Calculated properties

formula, symmetry, functional, formation energy per atom [eV atom⁻¹]
YSc5Ga2O2, "Amm2, orthorhombic", MACE-MPA-0 (machine-learned potential), -1.5